First-principles data

Crystal, Space group, System, Method, Remark, Substitution energy [eV]
TaWS2Se2, P-6m2, "bromine replacing sulfur (Br_S), site fraction 1/8", PET-OMAD-S (machine-learned potential), doubtful: it includes the strain energy of another functional's geometry, 1.29
β-bismuth monoiodide, C2/m, "silicon replacing bismuth (Si_Bi) (3-fold site), site fraction 1/12", PBEsol+D3(BJ), doubtful: it includes the strain energy of another functional's geometry, 1.30
HfZr2GeO8, Pm, "Ga substituting for Zr (site 1 of 2), 1 in 4", MACE-MPA-0 (machine-learned potential), doubtful, 5.92
BaPtSi3, I4mm, "iron replacing platinum (Fe_Pt), site fraction 1/5", SevenNet-0 (machine-learned potential), -, 1.48